DFT (PBEsol) gives InAlBAs₃ (No. 6) a volume per atom of 21 Å³/atom.
rev-vdW-DF2 predicts that Ti_Pt× in TiPtS₄ (No. 164) (supercell size: 24 atoms) has a density of states within about 0.4 eV of the Fermi energy of 0.248 states/eV per atom.